First-principles data

Task: estimate the r2SCAN+SOC result for Hf4Bi5Sb3 (Fmm2).
Answer: excess enthalpy over a mechanical mixture of P4/nmm HfSb2 and P4/nmm HfBi2 4.274 meV per atom

Q: What does r2SCAN+SOC give for cubic Ga1 Rh3 (Pm-3m) (remark: doubtful: it includes the strain energy of another functional's geometry)?
A: The ΔHf is -0.28 eV per atom.

Q: What does DFT-PBEsol give for RbCl2F (P4/mmm) (remark: doubtful)?
A: The directional harmonic mean hole mass ⟨1/mh*⟩⁻¹ is 2.267 m0.

Q: What does DFT-HSE06 give for monoclinic Al2 As5 Ga1 In3 P1 (Cm)?
A: The V/N is 25.0 Å³/atom.

Task: estimate the HISS result for the (010) surface of SnGeSeTe (R3m) (8.3 Å film).
Answer: EA 3.94 eV

Q: What does r2SCAN+rVV10 give for monoclinic Fe1 Nb5 (C2/m)?
A: The density of electronic states g(E) within roughly 0.4 eV on either side of the Fermi level is 0.950 states/eV per atom, the spin polarisation near the Fermi level is -4.05 % and the maximum spin magnetic moment on a single atom is 2.071 Bohr magnetons.

Q: What does r2SCAN+D3(BJ) give for substitutional N on the S site (N_S) (next to 3 Ta) in trigonal S2 Se4 Sn2 Ta1 (P3m1) (on 1 of 8 sublattice sites)?
A: The density of electronic states g(E) within roughly 0.4 eV on either side of the Fermi level is 0.240 states/eV per atom.

Task: estimate the DFT-PBEsol result for helvite (Be3Mn4Si3O12S) (remark: not the ground state).
Answer: ν_VRH 0.342, polycrystalline longitudinal sound velocity 7.431 km s⁻¹, vt (polycrystal) 3.641 km s⁻¹ and Debye temperature from elastic wave velocities 528.9 K